DFT-PBEsol run on SnGeSi2O8 in P1 finished: ΔH_mix relative to GeSiO4 (Cc) and SnSiO4 (Cc) = 4.147 meV atom⁻¹